Calculated properties

clean (111) surface of rhodium, Si atom (bonded to 3 Rh of the surface) of intact adsorbed SiH2, 1.01 nm⁻² coverage
functional: r2SCAN ΔSCF on r2SCAN+rVV10 geometries
remark: not checked against measurements; partly dissociated, with a bond stretched by over 18%; at best metastable, as a reacted form is lower
Si 2p3/2 BE shift from Si with 2 bonded H neighbors in SiH₂ vapor (WF of the adsorbate-free surface added): -4.14 eV
Si 2p3/2 binding-energy shift excluding final-state relaxation, with the pre-adsorption surface work function added (reference: Si bonded to 2 H in gas-phase SiH₂): 0.49 eV
final-state (FS) term of the Si 2p3/2 CLS (ref. Si bound to 2 H in SiH₂ gas, adsorbate-free surface WF added): -4.63 eV

H/Ru(0001) (1 ML, fcc hollow), Si atom (bonded to 2 H and 2 N, and to 3 Ru of the surface) of intact adsorbed SiH2(NEt2)2, 0.63 nm⁻² coverage
functional: PBEsol ΔSCF on r2SCAN+rVV10 geometries
remark: not checked against measurements; at best metastable, as a reacted form is lower
core-level Si 2p3/2 binding-energy shift (relative to Si bonded to 2 H and 2 N in gaseous SiH2(NEt2)2, after adding the adsorbate-free surface's work function): -0.43 eV

low-cristobalite SiO₂ (101) facet terminated by single silanols at 4.9/nm², Si atom (in C6H18ClSb2Si2; bonded to 3 C and Sb; one of 2 alike) of the adsorbed product of the step O-SbCl2* + Sb(SiMe3)3 → O-SbCl(Sb(SiMe3)2)* + SiMe3Cl (earlier: SbCl3 binds at O-H and loses Cl as HCl), 0.61 nm⁻² coverage
functional: r2SCAN ΔSCF on r2SCAN+rVV10 geometries
remark: not checked against measurements; the product may have lower forms; less sure, as electrons probably drifted into a level that the hole pulls down
core-level Si 2p3/2 binding-energy shift (relative to Si bonded to 3 C and Sb in gaseous Sb(SiMe3)3): 0.09 eV
final-state (screening) part of the Si 2p3/2 shift (relative to Si bonded to 3 C and Sb in gaseous Sb(SiMe3)3): -0.53 eV

β-Si₃N₄(0001) (6.0 NH₂/nm², 6.0 NH/nm²), Si atom (in a molecule with no bond to the surface; bonded to H and 3 N) of intact adsorbed SiH(NMe2)3, 0.67 nm⁻² coverage
functional: r2SCAN ΔSCF on r2SCAN+rVV10 geometries
remark: not checked against measurements
core-level Si 2p3/2 binding-energy shift relative to Si bonded to H and 3 N in gaseous SiH(NMe2)3: -0.43 eV
initial-state part of the Si 2p3/2 shift (relative to Si bonded to H and 3 N in gaseous SiH(NMe2)3): 0.32 eV
final-state (screening) part of the Si 2p3/2 shift (relative to Si bonded to H and 3 N in gaseous SiH(NMe2)3): -0.75 eV